Calculated properties

Formula	Space group	System	expt.	Theory	Remark	Result
C2 Ge1 Si3	I-4m2, no. 119	-	-	DFT-LDA	-	near-Fermi-level density of states (DOS, window half-width ≈ 0.4 eV) 0.199 states/eV per atom
zirconium titanate	I41/a, no. 88	-	ZrTiO4 (orthorhombic, Pbcn): density 5.15 g/cm³ (theoretical density from unit cell)	DFT (PBE)	-	theoretical density 5.115 g cm⁻³; mean nearest-neighbour distance 1.905 Å; a-axis lattice constant 4.992 Å; unit cell dimension c 10.58 Å; mean bond length at the Zr site for 4-fold coordination 2.154 Å; mean bond length at the Ti site for 4-fold coordination 1.855 Å
SnS2	I41/amd	Al substituting for Sn, 1 in 8	-	MACE-MPA-0+D3(BJ) (machine-learned potential)	-	substitution energy -1.01 eV
O8 Si3 Ti1	P3m1, no. 156	-	-	DFT (PBE)	doubtful: it includes the strain energy of another functional's geometry	formation enthalpy -2.83 eV per atom
Ge4 Nb1 Ti1	C2, no. 5	substitutional hafnium impurity at the titanium site (HfTi), 1 out of 5	-	r2SCAN meta-GGA	-	near-Fermi-level density of states (DOS, window half-width ≈ 0.4 eV) 0.466 states/eV per atom
Al2 Ge2 O7 (001)	C2/c, no. 15	9.1 Å slab	-	DFT (PBE)	-	IP 7.95 eV
In5NAs4	Cm	neutral As vacancy (site 3 of 4), 30-atom cell, from the pure elements	-	r2SCAN meta-GGA	-	formation enthalpy 2.33 eV
Ag5 Hg1 Sn2	Pm, no. 6	-	-	r2SCAN meta-GGA	doubtful: the k-mesh, or the interpolation on it, may be too coarse	near-Fermi-level density of states (DOS, window half-width ≈ 0.4 eV) 0.242 states/eV per atom
BiSb3Se2Te4	Cm	-	-	r2SCAN meta-GGA	doubtful: it includes the strain energy of another functional's geometry	formation enthalpy -0.21 eV per atom
Ge3 Si1 Sn4	Pm, no. 6	-	-	DFT (PBEsol)	-	a-axis lattice constant 6.092 Å; length of lattice vector b 4.301 Å; unit cell dimension c 8.582 Å
Bi2 In2 Ni3 (001)	C2/m, no. 12	5.2 Å slab	-	SevenNet-l3i5 (machine-learned potential)	-	surface formation energy 0.54 J m-2
As3 B1 Ga1 In1	P3m1, no. 156	neutral arsenic-site vacancy (VAs) (next to 3 B and 1 In), 24-atom host supercell, chemical potentials taken from the elemental phases	-	DFT (PBEsol)	-	formation enthalpy 0.71 eV
Nb1 Si8 Ta1 W2	P-1, no. 2	-	-	DFT (PBEsol)	-	mean atomic volume 13.9 Å³/atom
A15 V3Sn	Pm-3n, no. 223	-	-	LDA (VWN)	doubtful	near-Fermi-level density of states (DOS, window half-width ≈ 0.4 eV) 1.238 states/eV per atom
Cu1 Y1	Pm-3m, no. 221	-	-	CHGNet 0.3.0 (machine-learned potential)	-	mean atomic volume 20.8 Å³/atom
Ni3Fe	I4/mmm	(100) surface, 5.3 Å film	-	DFT (PBE)	-	work function 4.71 eV
Al2 I1 La2	P63/mmc, no. 194	neutral native iodine interstitial (I_{i}), calculated in a cell of 40 atoms	-	r2SCAN meta-GGA	-	maximum host-atom displacement 2.458 Å
Al1 In3 N4	Pm, no. 6	neutral nitrogen-site vacancy (VN) (site 3 of 4), 32-atom host supercell, chemical potentials taken from the elemental phases	-	r2SCAN+rVV10	doubtful: it includes the strain energy of another functional's geometry	formation enthalpy 2.71 eV
Ge1 Ni1 Pd1 Si1	Pmm2, no. 25	-	-	DFT (PBEsol)	-	near-Fermi-level density of states (DOS, window half-width ≈ 0.2 eV) 0.316 states/eV per atom; Fermi velocity averaged over the Fermi surface 6.107 10⁵ m/s
Al2 As1 Ga2 P3	Amm2, no. 38	-	-	GFN1-xTB (tight binding)	-	mean atomic volume 22.0 Å³/atom
Cs2SnI6	Fm-3m	Cl substituting for I, 1 in 24	-	r2SCAN+rVV10	-	calculated widest band gap in the vicinity of the Fermi level 2.322 eV; calculated gap between the highest occupied and lowest unoccupied levels 0.512 eV
Nb1 P3 Ta2	C2, no. 5	substitutional tungsten impurity at the tantalum site (WTa) (site 1 of 2), 1 out of 10	-	DFT (PBEsol)	-	near-Fermi-level density of states (DOS, window half-width ≈ 0.4 eV) 0.196 states/eV per atom
Mn1 Ni1 Se1 Te1 (11-20)	P3m1, no. 156	7.8 Å slab	-	r2SCAN meta-GGA	doubtful	magnetic moment 0.76 μB per atom
hafnium monosilicide	-	(100)-cut slab, approx. thickness 14 Å, Sc instead of the outermost Hf	-	HSE06 hybrid DFT	-	calculated band gap E_g 0.00 eV